Calculated properties

## OH-terminated amorphous SiO$_2$ (4.1 OH nm⁻²), tricarbonyl(1,3-cyclohexadiene)ruthenium adsorbed on a full inhibitor layer of trimethoxy(propyl)silane (bound by Si(nPr)(OMe)3 + H* → SiC5H13O2* + CH4O; 2.8 per nm²), 1.45 nm² cell
transition-state theory on HSE06-D3(BJ)//r2SCAN+rVV10 results
remark: not checked against measurements; one patch of a glass that a learned potential made; the slab has a lower form; with estimated vibrations
log10 of the rate constant of molecular desorption in s⁻¹ (150 °C): 12.3

## bare W(110), HfCl4 adsorbed on a full inhibitor layer of 1-hexyne (bound by BuCCH → C6H9* + ½ H2; 5.4 per nm²), 1.48 nm² cell
transition-state theory on r2SCAN+rVV10 results
remark: not checked against measurements; with estimated vibrations
log10 of the rate constant of molecular desorption in s⁻¹ (150 °C): 12.5